Calculated properties

r2SCAN+SOC gives holes in Ba$_{3}$Ga$_{4}$O$_{9}$ in P$\bar{1}$ (remark: The holes are so heavy that they may hop rather than move in bands, which the calculation assumes) a S (900 K, doping 1e+18 cm⁻³) of 837 uV/K, a S (900 K, doping 1e+19 cm⁻³) of 639 uV/K, a S (900 K, doping 1e+20 cm⁻³) of 441 uV/K and a S (900 K, doping 1e+21 cm⁻³) of 244 uV/K. HSE06+SOC predicts that holes in cubic La$_{2}$O$_{3}$ in Ia$\bar{3}$ has a S (900 K, doping 1e+18 cm⁻³) of 811 uV/K, a S (900 K, doping 1e+19 cm⁻³) of 613 uV/K, a S (900 K, doping 1e+20 cm⁻³) of 416 uV/K and a S (900 K, doping 1e+21 cm⁻³) of 225 uV/K. r2SCAN+SOC predicts that electrons in Ag$_{3}$SnP$_{7}$ in P2$_{1}$/m (remark: The undoped crystal's own electrons and holes change the coefficient by 10 μV/K or more up to 10¹⁹ per cm³ at 900 K, and the second set's often at heavier doping and lower temperature too. Those values hang on the gap, and on giving electrons and holes the same relaxation time. r2SCAN usually makes a gap too narrow. HSE06 gives these bands a gap of 1.09 eV) has a S (900 K, doping 1e+18 cm⁻³) of -206 uV/K, a S (900 K, doping 1e+19 cm⁻³) of -413 uV/K, a S (900 K, doping 1e+20 cm⁻³) of -253 uV/K and a S (900 K, doping 1e+21 cm⁻³) of -95 uV/K. r2SCAN+SOC predicts that holes in SrGaAlS4 in P4/nbm has a S (900 K, doping 1e+18 cm⁻³) of 759 uV/K, a S (900 K, doping 1e+19 cm⁻³) of 560 uV/K, a S (900 K, doping 1e+20 cm⁻³) of 362 uV/K and a S (900 K, doping 1e+21 cm⁻³) of 168 uV/K.